Q: What does r2SCAN + T-matrix and Boltzmann transport give for Rh on C's site in C [Fd-3m] (charge +1, no free-carrier scattering, 1e20 defects/cm³) (remark: this method missed its lab check on dopants that give free carriers)?
A: The κ_L (300 K, defect mass perturbation only) is 544 W/(m·K) and the lattice thermal conductivity κ_L at room temperature including only the force-constant perturbation of the defect is 994 W/(m·K).

Task: estimate the r2SCAN + T-matrix and Boltzmann transport result for Nb_C in 4H-SiC [#186] (4H phase, Nb displaced from the quasi-cubic C site on relaxation, +1 charge state, 1×10²⁰ defects per cm³, without phonon-electron scattering, isotropic average) (remark: this method missed its lab check on dopants that give free carriers).
Answer: κ_L (300 K, defect mass perturbation only) 175 W/(m·K)

Task: estimate the HSE06 (partly with r2SCAN force constants) + T-matrix and Boltzmann transport result for a Bi atom occupying an Al lattice site in wurtzite AlN [P6_3mc, no. 186] (net charge +2 per defect, number density 1 x 10^20/cm^3, scattering by free charge carriers excluded) (remark: the same calculation in r2SCAN missed its lab check on dopants that give free carriers; the defect's scattering is probably a little low; from a small supercell, whose images affect the defect strongly).
Answer: in-plane (⊥ c) lattice thermal conductivity at room temperature 103 W/(m·K) and phonon thermal conductivity parallel to the c-axis at room temperature 108 W/(m·K)

Task: estimate the HSE06 (partly with r2SCAN force constants) + T-matrix and Boltzmann transport result for Cr on In's site in ZnInGaO4 [R3m] (ordered model, neutral, 3 unpaired electrons, averaged over directions) (remark: the same calculation in r2SCAN missed its lab check; leaves out scattering by the defect's spin or reorientation; the real, disordered material conducts heat much less well).
Answer: κ_ph (T = 300 K, n_def = 1 × 10¹⁷ cm⁻³) 25.4 W/(m·K), phonon thermal conductivity at room temperature and a defect density of 1 × 10¹⁸ cm⁻³ 25.4 W/(m·K), lattice thermal conductivity at room temperature for a defect concentration of 1 × 10¹⁹ cm⁻³ 25.2 W/(m·K), lattice thermal conductivity (LTC) with 1 × 10^20 defects/cm^3 at room temperature 23.9 W/(m·K) and lattice part of the thermal conductivity at room temperature with 1 × 10²¹ defects per cm³ 17.9 W/(m·K)

Task: estimate the PBEsol (partly with r2SCAN force constants) + T-matrix and Boltzmann transport result for As_Si in Si-I (q = +1, defect density 1×10²⁰ cm⁻³, without phonon-carrier scattering) (remark: the same calculation in r2SCAN missed its lab check on dopants that give free carriers).
Answer: κ_L (300 K, defect mass perturbation only) 85.7 W/(m·K) and lattice thermal conductivity κ_L at room temperature including only the force-constant perturbation of the defect 126 W/(m·K)

Q: What does PBEsol (partly with r2SCAN force constants) + T-matrix and Boltzmann transport give for Fe on Ge's site in zinc-blende GeSi [F-43m] (ordered model, charge -1, 1 unpaired electron, no free-carrier scattering) (remark: the same calculation in r2SCAN missed its lab check on dopants that give free carriers; leaves out scattering by the defect's spin or reorientation; rough, as its electronic state depends on the k-points; the real, disordered material conducts heat much less well)?
A: The κ_ph (T = 300 K, n_def = 1 × 10¹⁷ cm⁻³) is 107 W/(m·K), the phonon thermal conductivity at room temperature and a defect density of 1 × 10¹⁸ cm⁻³ is 96.0 W/(m·K), the lattice thermal conductivity at room temperature for a defect concentration of 1 × 10¹⁹ cm⁻³ is 67.9 W/(m·K), the lattice thermal conductivity (LTC) with 1 × 10^20 defects/cm^3 at room temperature is 31.0 W/(m·K) and the lattice part of the thermal conductivity at room temperature with 1 × 10²¹ defects per cm³ is 9.65 W/(m·K).

Q: What does HSE06 (partly with r2SCAN force constants) + T-matrix and Boltzmann transport give for Ge_Si in beta-Si3N4 (Ge shifted off its lattice site (interstitial-like, adjacent vacancy), net defect charge -2, no phonon scattering by carriers, direction-averaged) (remark: the same calculation in r2SCAN missed its lab check on dopants that give free carriers; the defect's scattering is probably a little low; may not be converged in the phonon mesh; rough, as it's largely extrapolated to long waves; this method makes the pure crystal's conductivity far too high)?
A: The lattice part of the thermal conductivity at room temperature with 1 × 10²¹ defects per cm³ is 29.9 W/(m·K).

Q: What does PBEsol (partly with r2SCAN force constants) + T-matrix and Boltzmann transport give for interstitial Zn in zinc-blende AlAs [F-43m] (charge +2, no free-carrier scattering, 1e20 defects/cm³) (remark: the same calculation in r2SCAN missed its lab check on dopants that give free carriers; the defect's scattering is probably a little low)?
A: The κ_L (300 K, massless defect, IFC perturbation only) is 44.0 W/(m·K).

Q: What does r2SCAN + T-matrix and Boltzmann transport give for P_B in zinc-blende BN (q = +2, defect density 1×10²⁰ cm⁻³, without phonon-carrier scattering) (remark: this method missed its lab check on dopants that give free carriers; the defect's scattering is probably a little low)?
A: The lattice thermal conductivity κ_L at room temperature including only the force-constant perturbation of the defect is 716 W/(m·K).

Task: estimate the HSE06 (partly with r2SCAN force constants) + T-matrix and Boltzmann transport result for interstitial Zn in MgO [Fm-3m] (charge +2, no free-carrier scattering) (remark: the same calculation in r2SCAN missed its lab check on dopants that give free carriers; the defect's scattering is probably a little low).
Answer: κ_ph (T = 300 K, n_def = 1 × 10¹⁷ cm⁻³) 54.8 W/(m·K), phonon thermal conductivity at room temperature and a defect density of 1 × 10¹⁸ cm⁻³ 54.1 W/(m·K), lattice thermal conductivity at room temperature for a defect concentration of 1 × 10¹⁹ cm⁻³ 49.2 W/(m·K), lattice thermal conductivity (LTC) with 1 × 10^20 defects/cm^3 at room temperature 31.4 W/(m·K) and lattice part of the thermal conductivity at room temperature with 1 × 10²¹ defects per cm³ 11.9 W/(m·K)

Q: What does r2SCAN + T-matrix and Boltzmann transport give for Sb_Al in alpha-Al2O3 [#167] (orientationally averaged, 1×10²⁰ cm⁻³ defects in the -2 charge state, Sb displaced from the lattice site on relaxation, without phonon–carrier scattering) (remark: this method missed its lab check on dopants that give free carriers; the defect's scattering is probably a little low; may not be converged in the phonon mesh; the change in the bonds probably reaches beyond the atoms calculated)?
A: The phonon thermal conductivity k_ph at room temperature for a Casimir length of 20 nm is 9.33 W/(m·K), the phonon thermal conductivity k_ph at room temperature for a Casimir length of 100 nm is 13.5 W/(m·K) and the phonon thermal conductivity k_ph at room temperature for a Casimir length of 1000 nm is 19.1 W/(m·K).

Q: What does HSE06 (partly with r2SCAN force constants) + T-matrix and Boltzmann transport give for P on O's site in bixbyite In2O3 [Ia-3] (charge +5, P relaxed off the site, like an interstitial beside a vacancy, no free-carrier scattering) (remark: the same calculation in r2SCAN missed its lab check on dopants that give free carriers; the defect's scattering is probably a little low; may not be converged in the phonon mesh; rough, as it's largely extrapolated to long waves; rough, as an atom is too loosely held to be harmonic)?
A: The lattice part of the thermal conductivity at room temperature with 1 × 10²¹ defects per cm³ is 2.42 W/(m·K).

Q: What does r2SCAN + T-matrix and Boltzmann transport give for C on O's site in α-Ga2O3 [R-3c] (charge +4, C relaxed off the site, like an interstitial beside a vacancy, no free-carrier scattering, 1e20 defects/cm³, averaged over directions) (remark: this method missed its lab check on dopants that give free carriers; the defect's scattering is probably a little low)?
A: The phonon thermal conductivity k_ph at room temperature for a Casimir length of 20 nm is 4.35 W/(m·K), the phonon thermal conductivity k_ph at room temperature for a Casimir length of 100 nm is 5.81 W/(m·K) and the phonon thermal conductivity k_ph at room temperature for a Casimir length of 1000 nm is 8.03 W/(m·K).

Task: estimate the PBEsol (partly with r2SCAN force constants) + T-matrix and Boltzmann transport result for Zn_Al in cubic AlSb [#216] (q = -1, defect density 1×10²⁰ cm⁻³, without phonon-carrier scattering) (remark: the same calculation in r2SCAN missed its lab check on dopants that give free carriers).
Answer: κ_L (300 K, defect mass perturbation only) 35.7 W/(m·K)

Task: estimate the PBEsol (partly with r2SCAN force constants) + T-matrix and Boltzmann transport result for interstitial Cu in wurtzite ZnO [P63mc] (charge +1, no free-carrier scattering, 1e20 defects/cm³, averaged over directions) (remark: the same calculation in r2SCAN missed its lab check on dopants that give free carriers; the defect's scattering is probably a little low).
Answer: phonon thermal conductivity k_ph at room temperature for a Casimir length of 20 nm 8.14 W/(m·K), phonon thermal conductivity k_ph at room temperature for a Casimir length of 100 nm 13.6 W/(m·K) and phonon thermal conductivity k_ph at room temperature for a Casimir length of 1000 nm 19.4 W/(m·K)

Q: What does HSE06 (partly with r2SCAN force constants) + T-matrix and Boltzmann transport give for O_i in wurtzite GaN [#186] (direction-averaged, at a neutral defect density of 1e20 cm^-3) (remark: the same calculation in r2SCAN missed its lab check)?
A: The phonon thermal conductivity k_ph at room temperature for a Casimir length of 20 nm is 17.1 W/(m·K), the phonon thermal conductivity k_ph at room temperature for a Casimir length of 100 nm is 36.7 W/(m·K) and the phonon thermal conductivity k_ph at room temperature for a Casimir length of 1000 nm is 59.8 W/(m·K).

Q: What does r2SCAN + T-matrix and Boltzmann transport give for Cu_Ga in zinc-blende GaAs [#216] (q = -2, without phonon-carrier scattering) (remark: this method missed its lab check on dopants that give free carriers; the defect's scattering is probably a little low; the change in the bonds probably reaches beyond the atoms calculated)?
A: The κ_ph (T = 300 K, n_def = 1 × 10¹⁷ cm⁻³) is 42.6 W/(m·K), the phonon thermal conductivity at room temperature and a defect density of 1 × 10¹⁸ cm⁻³ is 42.5 W/(m·K), the lattice thermal conductivity at room temperature for a defect concentration of 1 × 10¹⁹ cm⁻³ is 41.5 W/(m·K), the lattice thermal conductivity (LTC) with 1 × 10^20 defects/cm^3 at room temperature is 35.0 W/(m·K) and the lattice part of the thermal conductivity at room temperature with 1 × 10²¹ defects per cm³ is 20.2 W/(m·K).

Q: What does HSE06 (partly with r2SCAN force constants) + T-matrix and Boltzmann transport give for nitrogen vacancies in wurtzite InN (+3 charge state, 1 × 10²⁰ defects per cm³, excluding scattering by free carriers, isotropic average) (remark: the same calculation in r2SCAN missed its lab check on dopants that give free carriers; the defect's scattering is probably a little low; a lower structure may have been missed; this charge state may not be the stable one)?
A: The phonon thermal conductivity k_ph at room temperature for a Casimir length of 20 nm is 8.60 W/(m·K), the phonon thermal conductivity k_ph at room temperature for a Casimir length of 100 nm is 16.5 W/(m·K) and the phonon thermal conductivity k_ph at room temperature for a Casimir length of 1000 nm is 27.2 W/(m·K).

Q: What does PBEsol (partly with r2SCAN force constants) + T-matrix and Boltzmann transport give for Se_P in ZB InP (q = +1, without phonon-carrier scattering) (remark: the same calculation in r2SCAN missed its lab check on dopants that give free carriers; the defect's scattering is probably a little low)?
A: The κ_ph (T = 300 K, n_def = 1 × 10¹⁷ cm⁻³) is 51.0 W/(m·K), the phonon thermal conductivity at room temperature and a defect density of 1 × 10¹⁸ cm⁻³ is 50.2 W/(m·K), the lattice thermal conductivity at room temperature for a defect concentration of 1 × 10¹⁹ cm⁻³ is 44.6 W/(m·K), the lattice thermal conductivity (LTC) with 1 × 10^20 defects/cm^3 at room temperature is 28.9 W/(m·K) and the lattice part of the thermal conductivity at room temperature with 1 × 10²¹ defects per cm³ is 14.1 W/(m·K).

Q: What does HSE06 (partly with r2SCAN force constants) + T-matrix and Boltzmann transport give for C_O in cassiterite (SnO2) (q = +4, C relaxed into a vacancy–C_i-like complex, phonon–electron scattering omitted, n_def = 1 × 10^20 cm^-3, directional avg.) (remark: the same calculation in r2SCAN missed its lab check on dopants that give free carriers; the defect's scattering is probably a little low; rough, as a distortion around the defect is nearly unstable)?
A: The lattice thermal conductivity κ_L at room temperature including only the force-constant perturbation of the defect is 18.9 W/(m·K).